Simulation summary

V₃W [#123] was studied in DFT-LDA, where its V/N equals 13 Å3/atom.

Within r2SCAN meta-GGA, K₄Pd₂SO₅ [#8] (remark: doubtful) is found to have an electron effective mass m* of 4.23 m₀.